crystal  system  functional  remark  result
a-SiO$_{2}$ (4.1 OH/nm²)  etch step (*O)SiCl3 + HF(g) → *OH + SiCl3F(g) (HF breaking the last Si-O back bond; once the site has reacted with 2 HCl), at the Si that starts bonded to O at 1.61, Cl at 2.01, Cl at 2.03 and Cl at 2.04 Å, whose 1.61 Å bond breaks, 1.45 nm² cell  r2SCAN+rVV10  one patch of a glass that a learned potential made; one site of one small amorphous model; the surface is metastable, as it has a lower form  pre-reaction highest occupied energy level of the slab with respect to vacuum -8.06 eV; E$_{LUMO}$ − E$_{vac}$ of the slab before reaction -1.65 eV; highest occupied orbital energy ε$_{HOMO}$ of the slab relative to E$_{vac}$ (post-step, any volatile product removed) -7.97 eV; vacuum-aligned lowest unoccupied level of the product slab, free of gaseous products -1.74 eV
pristine W(110)  (cyclopentadienyl)trimethoxohafnium adsorbed on a full inhibitor layer of bis(dimethylamino)dimethylsilane (bound by SiMe2(NMe2)2 → SiC4H12N* + C2H6N*; 1.3 per nm²), 1.48 nm² cell  optB88-vdW//r2SCAN+rVV10  not checked against measurements  E$_{ads}$ of the molecule (negative = bound) -0.79 eV
gaseous InH3(PMe3)  name: trihydrido(trimethylphosphine)indium  r2SCAN-D4//ωB97X-D3(BJ)  not checked against measurements; the ion is at best metastable; a dipole-bound anion wouldn't show in this basis  adiabatic EA (anion relaxes to weakly associated fragments) -0.01 eV
gaseous Ga(NEtMe)2  name: bis(ethylmethylamido)gallium  PBE0-D3(BJ)//ωB97X-D3(BJ)  not checked against measurements  vertical ionization energy 6.87 eV; adiabatic ionisation potential (AIP) 5.81 eV; vertical electron affinity (VEA) 0.92 eV; EA_ad 1.58 eV; vertical detachment energy of the anion 1.85 eV